rhombohedral Sr$_{2}$AgO$_{2}$F (R$\bar{3}$m), p-type carriers by r2SCAN with spin–orbit coupling (remark: The holes are so heavy that they may hop rather than move in bands, which the calculation assumes) => peak relaxation-time-normalized power factor at 300 K 19 ×10¹⁰ W/(m K² s), peak relaxation-time-normalized power factor at 600 K 26 ×10¹⁰ W/(m K² s), peak relaxation-time-normalized power factor at 900 K 28 ×10¹⁰ W/(m K² s)
orthorhombic BaYAgS$_{3}$ (Cmcm), electrons as charge carriers by HSE06 with spin–orbit coupling => peak relaxation-time-normalized power factor at 300 K 3.9 ×10¹⁰ W/(m K² s), peak relaxation-time-normalized power factor at 600 K 11 ×10¹⁰ W/(m K² s), peak relaxation-time-normalized power factor at 900 K 20 ×10¹⁰ W/(m K² s)
orthorhombic SrSbF$_{5}$ (Pbcm), electrons as charge carriers by r2SCAN with spin–orbit coupling => peak thermoelectric power factor per relaxation time at 300 K for a thermopower magnitude of 100 μV/K or more 8.3 ×10¹⁰ W/(m K² s)
tetragonal In$_{2}$WO$_{6}$ (P4$_{2}$/mnm), p-type carriers by r2SCAN with spin–orbit coupling => peak relaxation-time-normalized power factor at 300 K 5.2 ×10¹⁰ W/(m K² s), peak relaxation-time-normalized power factor at 600 K 14 ×10¹⁰ W/(m K² s), peak relaxation-time-normalized power factor at 900 K 22 ×10¹⁰ W/(m K² s)
2H-YCuO$_{2}$, electrons as charge carriers by HSE06 with spin–orbit coupling => peak relaxation-time-normalized power factor at 300 K 12 ×10¹⁰ W/(m K² s), peak relaxation-time-normalized power factor at 600 K 35 ×10¹⁰ W/(m K² s), peak relaxation-time-normalized power factor at 900 K 59 ×10¹⁰ W/(m K² s)
orthorhombic SrMgH$_{4}$ (Cmc2$_{1}$), p-type carriers by HSE06 with spin–orbit coupling => peak thermoelectric power factor per relaxation time at 300 K for a thermopower magnitude of 100 μV/K or more 3.7 ×10¹⁰ W/(m K² s)
CaY2Te4 (P2/m), holes by HSE06 with spin–orbit coupling => peak thermoelectric power factor per relaxation time at 300 K for a thermopower magnitude of 100 μV/K or more 3.6 ×10¹⁰ W/(m K² s)
Ba3Hf2TiO9 (P-3m1), electrons by HSE06 with spin–orbit coupling => peak relaxation-time-normalized power factor at 300 K 21 ×10¹⁰ W/(m K² s), peak relaxation-time-normalized power factor at 600 K 54 ×10¹⁰ W/(m K² s), peak relaxation-time-normalized power factor at 900 K 76 ×10¹⁰ W/(m K² s)
trigonal BaSr$_{2}$S$_{3}$ (P$\bar{3}$m1), p-type carriers by HSE06 with spin–orbit coupling => peak thermoelectric power factor per relaxation time at 300 K for a thermopower magnitude of 100 μV/K or more 10 ×10¹⁰ W/(m K² s)
pyrargyrite silver thioantimonite, electrons as charge carriers by HSE06 with spin–orbit coupling => peak thermoelectric power factor per relaxation time at 300 K for a thermopower magnitude of 100 μV/K or more 11 ×10¹⁰ W/(m K² s)
hexagonal ZnWN$_{2}$ (P6$_{3}$/mmc), electrons as charge carriers by r2SCAN with spin–orbit coupling (remark: The undoped crystal's own electrons and holes change the coefficient by 10 μV/K or more up to 10¹⁸ per cm³ at 600 K and up to 10¹⁹ at 900 K, and the second set's often at heavier doping and lower temperature too. Those values hang on the gap, and on giving electrons and holes the same relaxation time. r2SCAN usually makes a gap too narrow. HSE06 gives these bands a gap of 0.95 eV) => peak relaxation-time-normalized power factor at 300 K 17 ×10¹⁰ W/(m K² s), peak relaxation-time-normalized power factor at 600 K 48 ×10¹⁰ W/(m K² s), peak relaxation-time-normalized power factor at 900 K 82 ×10¹⁰ W/(m K² s)
tugtupite (Na$_{4}$BeAlSi$_{4}$O$_{12}$Cl), p-type carriers by r2SCAN with spin–orbit coupling (remark: The holes are so heavy that they may hop rather than move in bands, which the calculation assumes) => peak relaxation-time-normalized power factor at 300 K 4.0 ×10¹⁰ W/(m K² s), peak relaxation-time-normalized power factor at 600 K 2.9 ×10¹⁰ W/(m K² s), peak relaxation-time-normalized power factor at 900 K 2.5 ×10¹⁰ W/(m K² s)
Ba2Si3O8 (P21), electrons by HSE06 with spin–orbit coupling => peak relaxation-time-normalized power factor at 300 K 2.8 ×10¹⁰ W/(m K² s), peak relaxation-time-normalized power factor at 600 K 8.0 ×10¹⁰ W/(m K² s), peak relaxation-time-normalized power factor at 900 K 12 ×10¹⁰ W/(m K² s)
tetragonal Ag$_{2}$InGaTe$_{4}$ (I$\bar{4}$2m), electrons as charge carriers by HSE06 with spin–orbit coupling => peak thermoelectric power factor per relaxation time at 300 K for a thermopower magnitude of 100 μV/K or more 1.0 ×10¹⁰ W/(m K² s), peak thermoelectric power factor per relaxation time at 600 K for a thermopower magnitude of 100 μV/K or more 12 ×10¹⁰ W/(m K² s)
monoclinic RbAuBr$_{3}$ (C2/m), p-type carriers by HSE06 with spin–orbit coupling => peak thermoelectric power factor per relaxation time at 300 K for a thermopower magnitude of 100 μV/K or more 13 ×10¹⁰ W/(m K² s)
AgAsO3 (R-3), holes by HSE06 with spin–orbit coupling => peak relaxation-time-normalized power factor at 300 K 35 ×10¹⁰ W/(m K² s), peak relaxation-time-normalized power factor at 600 K 61 ×10¹⁰ W/(m K² s), peak relaxation-time-normalized power factor at 900 K 67 ×10¹⁰ W/(m K² s)
3R-copper aluminum oxide, electrons as charge carriers by r2SCAN with spin–orbit coupling => peak relaxation-time-normalized power factor at 300 K 4.6 ×10¹⁰ W/(m K² s), peak relaxation-time-normalized power factor at 600 K 16 ×10¹⁰ W/(m K² s), peak relaxation-time-normalized power factor at 900 K 39 ×10¹⁰ W/(m K² s)
cubic double perovskite Ba$_{2}$YBiO$_{6}$, electrons as charge carriers by r2SCAN with spin–orbit coupling => peak relaxation-time-normalized power factor at 300 K 11 ×10¹⁰ W/(m K² s), peak relaxation-time-normalized power factor at 600 K 29 ×10¹⁰ W/(m K² s), peak relaxation-time-normalized power factor at 900 K 48 ×10¹⁰ W/(m K² s)
pyrochlore Sc2Si2O7 (Fd-3m), holes by r2SCAN with spin–orbit coupling => peak relaxation-time-normalized power factor at 300 K 39 ×10¹⁰ W/(m K² s), peak relaxation-time-normalized power factor at 600 K 60 ×10¹⁰ W/(m K² s), peak relaxation-time-normalized power factor at 900 K 66 ×10¹⁰ W/(m K² s)
hexagonal Ba$_{3}$SrTa$_{2}$O$_{9}$ (P6$_{3}$/mmc), p-type carriers by r2SCAN with spin–orbit coupling => peak relaxation-time-normalized power factor at 300 K 6.2 ×10¹⁰ W/(m K² s), peak relaxation-time-normalized power factor at 600 K 12 ×10¹⁰ W/(m K² s), peak relaxation-time-normalized power factor at 900 K 16 ×10¹⁰ W/(m K² s)
tetragonal Ti$_{2}$ReB$_{2}$ (P4/mbm), p-type carriers by HSE06 with spin–orbit coupling => peak relaxation-time-normalized power factor at 300 K 1.9 ×10¹⁰ W/(m K² s), peak relaxation-time-normalized power factor at 600 K 5.7 ×10¹⁰ W/(m K² s), peak relaxation-time-normalized power factor at 900 K 9.2 ×10¹⁰ W/(m K² s)
chalcopyrite silver aluminum telluride, electrons as charge carriers by r2SCAN with spin–orbit coupling => peak relaxation-time-normalized power factor at 300 K 4.1 ×10¹⁰ W/(m K² s), peak relaxation-time-normalized power factor at 600 K 24 ×10¹⁰ W/(m K² s), peak relaxation-time-normalized power factor at 900 K 52 ×10¹⁰ W/(m K² s)
rhombohedral Sr$_{7}$Sn(BO$_{3}$)$_{6}$ (R$\bar{3}$), p-type carriers by HSE06 with spin–orbit coupling (remark: The holes are so heavy that they may hop rather than move in bands, which the calculation assumes) => peak relaxation-time-normalized power factor at 300 K 4.9 ×10¹⁰ W/(m K² s), peak relaxation-time-normalized power factor at 600 K 6.1 ×10¹⁰ W/(m K² s), peak relaxation-time-normalized power factor at 900 K 6.0 ×10¹⁰ W/(m K² s)
monoclinic YBS$_{3}$ (P2$_{1}$/c), electrons as charge carriers by HSE06 with spin–orbit coupling => peak thermoelectric power factor per relaxation time at 300 K for a thermopower magnitude of 100 μV/K or more 11 ×10¹⁰ W/(m K² s)